Calculated properties

F-43m AlSb host with silicon incorporated at 3.12% of the antimony lattice positions (5.4×10²⁰ cm⁻³), periodic array of neutral dopants, at the undoped r2SCAN+rVV10 lattice, no spin-orbit coupling | HSE06 on r2SCAN geometries (remark: this method missed its lab check) | hole optical mass from rigid-band filling of the pure host to the same carrier concentration: 0.413 mₑ | unscreened plasma energy Ep for an equal density of holes in the frozen band structure of the undoped crystal: 1.34 eV
AlP (F-43m) with 6.25% of the Al atoms replaced by Ge (1.5×10²¹ cm⁻³), periodic array of neutral dopants, at the undoped r2SCAN lattice, no spin-orbit coupling | HSE06 on r2SCAN geometries (remark: this method missed its lab check) | rigid-band electron optical effective mass of the undoped host at equal carrier density: 0.444 mₑ | bare plasma energy for the same number of electrons in the rigid bands of the undoped host: 2.17 eV
InAlP2 (P-4m2) with Cd on 12.5% of the In sites (1.4×10²¹ cm⁻³), ordered alloy, periodic array of neutral dopants, at the undoped r2SCAN lattice, no spin-orbit coupling | HSE06 on r2SCAN geometries (remark: this method missed its lab check) | hole optical mass from rigid-band filling of the pure host to the same carrier concentration: 0.667 mₑ | unscreened plasma energy Ep for an equal density of holes in the frozen band structure of the undoped crystal: 1.68 eV
F-43m AlSb host with germanium incorporated at 3.12% of the antimony lattice positions (5.4×10²⁰ cm⁻³), periodic array of neutral dopants, at the undoped r2SCAN+rVV10 lattice, no spin-orbit coupling | DFT (r2SCAN) (remark: the same calculation in HSE06 missed its lab check) | hole optical mass from rigid-band filling of the pure host to the same carrier concentration: 0.417 mₑ | unscreened plasma energy Ep for an equal density of holes in the frozen band structure of the undoped crystal: 1.33 eV
AlSb (F-43m) with Mg on 3.12% of the Al sites (5.4×10²⁰ cm⁻³), periodic array of neutral dopants, at the undoped r2SCAN+rVV10 lattice, no spin-orbit coupling | HSE06 on r2SCAN geometries (remark: this method missed its lab check) | hole optical mass from rigid-band filling of the pure host to the same carrier concentration: 0.413 mₑ | unscreened plasma energy Ep for an equal density of holes in the frozen band structure of the undoped crystal: 1.34 eV
BP (F-43m) with C on 1.56% of the B sites (6.7×10²⁰ cm⁻³), periodic array of neutral dopants, at the undoped r2SCAN lattice, no spin-orbit coupling | LAK on r2SCAN geometries (remark: the same calculation in HSE06 missed its lab check) | rigid-band electron optical effective mass of the undoped host at equal carrier density: 0.378 mₑ | bare plasma energy for the same number of electrons in the rigid bands of the undoped host: 1.56 eV
InAlP2 (P-4m2) with 3.12% Se substitution for P (6.8×10²⁰ cm⁻³), ordered alloy, periodic array of neutral dopants, at the undoped r2SCAN lattice, no spin-orbit coupling | LAK on r2SCAN geometries (remark: the same calculation in HSE06 missed its lab check) | rigid-band electron optical effective mass of the undoped host at equal carrier density: 0.462 mₑ | bare plasma energy for the same number of electrons in the rigid bands of the undoped host: 1.43 eV
BAs (F-43m) with 6.25% of the B atoms replaced by Ge (2.3×10²¹ cm⁻³), periodic array of neutral dopants, at the undoped r2SCAN lattice, no spin-orbit coupling | LAK on r2SCAN geometries (remark: the same calculation in HSE06 missed its lab check) | rigid-band electron optical effective mass of the undoped host at equal carrier density: 0.419 mₑ | bare plasma energy for the same number of electrons in the rigid bands of the undoped host: 2.74 eV
cubic BN (F-43m) doped with O on 6.25% of the N sites (5.3×10²¹ cm⁻³), periodic array of neutral dopants, at the undoped r2SCAN lattice, no spin-orbit coupling | DFT (r2SCAN) (remark: the same calculation in HSE06 missed its lab check) | rigid-band electron optical effective mass of the undoped host at equal carrier density: 0.481 mₑ | bare plasma energy for the same number of electrons in the rigid bands of the undoped host: 3.90 eV